First-principles data

formula & symmetry & case & functional & net moment [μB per atom] \\
\hline
Ni & - & (111) surface slab, ca. 10 Å thick & DFT-PBE & 0.7 \\
triclinic W₂CrN₃ & No. 1 & - & DFT-PBEsol & 0.3 \\